compound, system, method, remark, result
the gas-phase dissociation CF3CF2CHF2 → n-C3F7 + H, "parent molecule: 1,1,1,2,2,3,3-heptafluoropropane", r2SCAN-D4//ωB97X-D3(BJ), not checked against measurements, energy required to break the bond at T = 0 K 4.08 eV
InGaZnO4 (amorphous), "Ga atom (bonded to 4 O; 2.88 Å from the defect) at interstitial H (charge +1; as a hydroxyl; nearest metals In at 2.3 Å, Ga at 2.4 Å, In at 2.5 Å, Ga at 2.6 Å and Ga at 2.9 Å)", HSE06 on r2SCAN geometries, such values missed their lab check; a learned potential made the glass, ⁷¹Ga C_Q -13.6 MHz
gas-phase reaction InMe2(OMe) → InMe(OMe) + Me, -, CCSD(T)//PBE0-D3(BJ), not checked against measurements, reaction enthalpy for bond cleavage at 298 K 260.1 kJ/mol
aqueous [Co(CH5N)(H2O)5]²⁺ ion, "octahedral, quartet, ligand bound by 1 amine N; ligand, in any protonation state: methylamine", ωB97M-V/SMD//B3LYP-D4 with no outer waters, -, IAO partial charge of Co 1.42 e; intrinsic atomic orbital charge on the methylamine ligand 0.14 e; mean q_IAO per H₂O ligand 0.09 e; IAO partial charge of the most positively charged hydrogen atom 0.435 e; Co spin population 2.79
CsCl-type RuAl(110) / L12 Al3Sc(111) junction, "stack given from the bottom upwards, 12:5 matched surface cells, coherency strain up to 1.6%, azimuthal misorientation 19° between successive crystals' close-packed rows", GGA-PBEsol, the same calculation in r2SCAN missed its lab check; an idealized interface, work of adhesion between RuAl (bottom) and Al3Sc (top) 3.47 J/m2
elementary step cyclo[CCHCHCHCH]* + O* -> cyclo[CCCHCHCH]* + OH* on the Mo(110) surface, -, RPBE//rev-vdW-DF2, not checked against measurements, reaction energy at infinite separation of the adsorbed species 0.60 eV
"α-quartz SiO2(0001) with 9.7 geminal silanols per nm², after replacing 3.5 OH per nm² by F", 1.44 nm² surface cell, r2SCAN+rVV10, -, "⟨q_Bader⟩, added F, CN_Si = 1 -0.86 e; mean length of the F-Si bonds formed by added F with Si coordination number 1 1.577 Å"
neutral Zn atom interacting with a neutral W atom in vacuum, "lowest potential curve found, separated-atom asymptote set to zero", scalar-relativistic CCSD(T), "not checked against measurements; lacks spin-orbit coupling, which matters here; less sure, as one determinant describes the pair poorly", pair interaction energy at an interatomic distance of 1.6 Å 12.54 eV